diamond cubic Si (No. 227), Ge–Si defect pair (Ge_{Si}–Si_{i}), charge +1, spin 1/2, about Cs symmetry, nucleus: Si with 4 Si at 2.35 to 2.37 Å, 4.47 Å from the atom with the most spin | r2SCAN on HSE06 geometries (remark: this charge is never the stable one) | net unpaired spin inside the atomic Voronoi polyhedron 0.025 electrons
amorphous InGaZnO4, H atom (of a hydroxyl; nearest O at 0.979 and 1.81 Å; its O has Zn at 1.95 Å (which has 4 O), In at 2.11 Å (6 O), In at 2.41 Å (6 O)) at interstitial H (charge +1; as a hydroxyl; nearest metals Zn at 2.3 Å, Zn at 2.5 Å, In at 2.5 Å, In at 2.6 Å and In at 2.8 Å) | HSE06 on r2SCAN geometries (remark: such values missed their lab check, which had only other elements; a learned potential made the glass) | nuclear quadrupole coupling constant C_Q of ²H 0.249 MHz | quadrupolar asymmetry 0.02
amorphous InGaZnO_x (In/Ga/Zn molar ratio 2/1/2), In atom (bonded to 4 O; 3.50 Å from the defect) at interstitial H (charge +1; as a hydroxyl; nearest metals Zn at 2.4 Å, Zn at 2.5 Å, In at 2.8 Å, Ga at 3.0 Å and In at 3.1 Å) | r2SCAN meta-GGA (remark: not checked against measurements; a learned potential made the glass; without the cell's charged background, about 0.2 eV higher per unit of positive charge; with the core hole its sign may differ) | initial-state ΔBE(In 1s) vs. the In mean in the defect-free film 0.24 eV | initial-state chemical shift of the In 1s XPS binding energy from the same atom's defect-free value 0.08 eV
conversion of adsorbed CH3C(CH3)O and adsorbed oxygen into adsorbed CH3C(CH2)O and adsorbed OH on Ru(0001) | optB88-vdW//rev-vdW-DF2 (remark: not checked against measurements) | ΔE_rxn (species adsorbed separately) 0.21 eV
aqueous Ga–As oxidation reaction between H2O2 and the GaCl2(H2O)–AsH2 molecular cluster model of GaAs, 3 further explicit waters, etchant at 1 mol/L, multistep oxidation | r2SCAN-D4/SMD//B3LYP-D4 (remark: this method missed its lab check; includes the metal's uptake of water; the metal may hold too few waters) | Gibbs energy change ΔG for forming the prereaction complex from the separated reactants at 25 °C 4.6 kJ mol⁻¹ | Gibbs energy of the first transition state relative to the separated reactants (As-O forms, O-O breaks and 3 H transfers, 25 °C) 43.2 kJ/mol | Gibbs energy of the intermediate relative to the separated reactants (with the bond whole and no new group other than water on the metal after the oxidant has split, 25 °C) -277.4 kJ/mol | Gibbs energy ΔG of the post-reactive complex relative to the reactants at infinite separation (25 °C) -311.1 kJ mol⁻¹
SiMe4 adsorbed on hydroxylated monoclinic HfO2(-111), with 2.3 terminal OH and 2.3 bridging OH per nm², coverage 0.76 per nm², intact | rev-vdW-DF2//r2SCAN+rVV10 (remark: not checked against measurements) | electronic adsorption energy ΔE_ads, exothermic negative -0.50 eV
SiO2(101) in the α-cristobalite phase functionalized with Si-H groups at 4.9 nm⁻², reaction Si-H* + MoCl5 → Si-MoCl4* + HCl, 1.63 nm² cell | HSE06-D3(BJ)//r2SCAN+rVV10 (remark: r2SCAN+rVV10 missed its lab check on barriers) | energy barrier with respect to the adsorbed state 1.18 eV | transition-state level, with the zero of energy at the separated reactants 0.54 eV
interstitial N at the coincidence interface of tetragonal WSi2(110) with Ta-terminated WC-type TaN(0001), one solute atom per 0.71 nm², matched at 4:9 surface cells, rotated by 0.2°, TaN strained by 3.1% and 2.3% | DFT (PBEsol) (remark: the same calculation in r2SCAN missed its lab check; an idealized interface, with no sites tried inside the TaN; the conductor would break within itself first) | solute-induced change in the work of separation per solute atom in the Rice-Wang model, solute on the TaN side after fracture (negative = embrittling) -1.41 eV
adsorbed AsH3 on the Si0.5Ge0.5(100)-2×1 surface with singly Cl-terminated dimers (one Cl per dimer atom), coverage 0.82 per nm², intact | HSE06-D3//r2SCAN+rVV10 (remark: not checked against measurements; one random arrangement of the alloy) | electronic adsorption energy ΔE_ads, exothermic negative -0.20 eV
surface reaction CH2CH2CH2C_ads → CHCH2CH2C_ads + H_ads on single-crystal Ir(211) | RPBE//rev-vdW-DF2 | Ea from the adsorbed reactant 0.46 eV
bare TiN(100), reaction Ru(dmbd)(CO)3 → Ru(dmbd)(CO)2* + CO* (Ru(dmbd)(CO)3 = tricarbonyl(2,3-dimethylbutadiene)ruthenium) at a full inhibitor layer of butylphosphonic acid (bound by BuPO3H2 → PC4H10O3* + ½ H2; 5.6 per nm²), 1.78 nm² cell, gas at 10 Pa | transition-state theory on r2SCAN+rVV10 (remark: not checked against measurements; a surface atom is drawn up, over an unknown barrier; from a constrained structure, not a true saddle; its electronic state is in doubt; the final products' energy is unknown; with estimated vibrations) | log10 of the net rate per site in s⁻¹ at 150 °C, ignoring competing reactions -126.4 | log10 of the net rate per site in s⁻¹ at 250 °C, ignoring competing reactions -102.8 | log10 of the net rate per site in s⁻¹ at 350 °C, ignoring competing reactions -86.7
wurtzite AlN, Au interstitial defect | G0W0 from r2SCAN + r2SCAN relaxation energies (remark: a lower state may be missing; spin-orbit coupling matters here, and is left out; less sure for a partly filled d or f shell; a charge may not be stable; the host's gap may be too narrow; not converged with the cell's size; not checked against measurements) | ε(+/0) − Ev 4.53 eV | ε(0/-) − Ev 4.51 eV
RuCl2(CO) on the Al-terminated (100) surface of RuAl | rev-vdW-DF2 | Bader net charge Q_ads -2.89 e | adsorption-induced work function shift Δφ for a surface area of 1.07 nm² per adsorbate 1.25 eV | highest harmonic vibrational frequency of the adsorbate 1531 1/cm
P in place of one Ta atom 3.3 Å below the N-terminated ε-TaN(10-11) surface | rev-vdW-DF2 (remark: this method missed its lab check on pure metals) | substitution energy of P for Ta (P referenced to gas-phase PH3 minus 3/2 H2, Ta to solid Ta) 3.79 eV
the gas-phase reaction TeBr → Te + Br | ωB97M-V//PBE0-D3(BJ) (remark: spin-orbit coupling is treated only roughly) | bond strength as the dissociation enthalpy at T = 298 K 210.7 kJ mol⁻¹ | reaction free energy at 298 K and 1 bar 183 kJ mol⁻¹ | reaction free energy at 500 K and 1 bar 164 kJ mol⁻¹ | reaction free energy at 700 K and 1 bar 144 kJ mol⁻¹
fluorinated silicate glass (SiOF) containing 7 at.% F (Si36F8O68 cell), one H2O molecule | rev-vdW-DF2 on r2SCAN+rVV10 geometries (remark: not checked against measurements; the glass is a bond-switching model; in some cells one of the path's saddles is unconfirmed, so the barrier may be too low) | overall permeation barrier along the optimal minimum-energy path (MEP) through the glass, referenced to the isolated gas species (5-cell median) 0.04 eV | median of ETS − E_min for diffusion over 5 cells (TS: highest point of the easiest path through the glass, min: lowest-energy site) 0.46 eV
Cr3 Si1 (No. 223), disorder due to antisite defects, long-range order parameter 0.75, where 1 is ordered and 0 random | DFT (PBEsol) | typical spacing from one silicon atom to the closest other silicon atom 2.54 Å | typical shortest Si–Cr distance for each Si atom 2.48 Å | typical spacing from one chromium atom to the closest other chromium atom 2.22 Å
wurtzite Al0.83Sc0.17N with In on 16.7% of the cation sites, stress-free, one quasi-random Al32Sc8In8N48 cell, lowest unconstrained path found for polarization reversal in 48 formula units | r2SCAN+rVV10 | volume per cation site (TS) 23.76 Å3 | lattice parameter ratio c/a of the transition-state structure 1.576 | calculated band-gap energy (at the transition state) 2.79 eV
freestanding (111)-oriented ZrO2 thin film 5 cation layers thick, cut from the ferroelectric orthorhombic Pca2_1 phase, polar axis c, at -3% biaxial strain, bare, faces named by its polarization as cut | r2SCAN on r2SCAN+rVV10 geometries (remark: not checked against measurements) | E_bulk(parent crystal, same strain) − E_bulk(monoclinic P21/c, unstrained) 140.7 meV per cation
surface step Ta(CH2)(ads) → Ta(ads) + CH2(ads) on Al3Ta(110) with Al termination | harmonic transition-state theory on optB88-vdW//rev-vdW-DF2 (remark: the same calculation in rev-vdW-DF2 missed its lab check on barriers; the saddle has no imaginary mode on a rigid slab) | base-10 logarithm of the forward reaction rate constant in s⁻¹ at 200 °C -4.4 | base-10 logarithm of the forward reaction rate constant in s⁻¹ at 300 °C -1.6 | base-10 logarithm of the forward reaction rate constant in s⁻¹ at 400 °C 0.4 | log10 of the reverse reaction rate per site in s⁻¹ at unit coverages and 300 °C 4.6
reaction Al(acac)(CH3)* → Al(CH3)* + acac* on Al-terminated θ-CuAl2(001), acac: acetylacetonate | r2SCAN+rVV10//rev-vdW-DF2 (remark: this method puts whole depositions too far uphill; the surface itself rearranges) | ΔE_rxn (species adsorbed separately) 0.56 eV
GeFBr3 → GeBr3 + F (gas phase) | PBE0-D3(BJ)//ωB97X-D3(BJ) (remark: not checked against measurements) | bond dissociation energy at 0 K 4.75 eV
Be-Si co-doped wurtzite GaN with 8.33% Be and 8.33% Si on the cation sites, stress-free, one quasi-random Ga40Be4Si4N48 cell | DFT-LDA (remark: not checked against measurements) | a 3.106 Å | c-axis lattice constant 5.065 Å
bare bixbyite Y2O3(111), reaction Y* + TiCl4(g) → [1 Ti in Y's place, with 1 Cl adsorbed]* + YCl3(g) at a top Y atom (originally bonded to 5 O), 1.94 nm² cell | HSE06-D3(BJ)//r2SCAN+rVV10 (remark: not checked against measurements) | ΔE_rxn of the conversion -1.69 eV